DFT results

According to HSE06 hybrid DFT, an O vacancy with added N near the interface of Al2SiO5 on GaN(0001) (0.8 Å into the amorphous Al2SiO5 from interface 1, the Ga face, (0001), of GaN against Al2SiO5) (remark: one site in one model; this method missed its lab check) has an isotropic N-14 hyperfine coupling of the atom with the most spin (charge state +2) of 43.6 MHz. According to HSE06 hybrid DFT, an O vacancy next to 2 substitutional N on 2 neighboring O sites, near the interface of amorphous HfO2 on amorphous SiO2 (within non-crystalline HfO2, 0.3 Å from interface no. 1) (remark: one site in one model; this method missed its lab check) has an isotropic N-14 hyperfine coupling of the atom with the most spin (charge state +1) of 28.6 MHz. At the HSE06 hybrid DFT level, N on O's site with added H near the interface of amorphous SiO2 on amorphous InGaZnO4 (model 2) (1.5 Å into the amorphous InGaZnO4 from interface 1) (remark: one site in one model; the passivant doesn't stay bonded at the defect; this method missed its lab check) shows an isotropic N-14 hyperfine coupling of the atom with the most spin (charge state +5) of 45.1 MHz. At the HSE06 hybrid DFT level, an Al vacancy near the interface of pseudomorphic Al0.25Ga0.75N on GaN(0001) (1.6 Å into the Al0.25Ga0.75N from interface 1, the Ga face, (0001), of GaN against Al0.25Ga0.75N, at a site bonded to 4 N) (remark: one site in one model; the defect moves or rebonds away from this site; this method missed its lab check) shows an isotropic N-14 hyperfine coupling of the atom with the most spin (charge state +2) of 66.1 MHz. At the HSE06 hybrid DFT level, a Ga vacancy with added H near the interface of Al2O3 on GaN(0001) (0.8 Å into the GaN from interface 1, the Ga face, (0001), of GaN against Al2O3) (remark: one site in one model; this method missed its lab check) shows an isotropic N-14 hyperfine coupling of the atom with the most spin (charge state +1) of 36.6 MHz. At the HSE06 hybrid DFT level, N on O's site with added H near the interface of amorphous Al2O3 on β-Ga2O3(-201) (depth 5.9 Å in β-Ga2O3 (from interface 1)) (remark: one site in one model; its depth differs with its charge; this method missed its lab check) shows an isotropic N-14 hyperfine coupling of the atom with the most spin (charge state +1) of 25.4 MHz.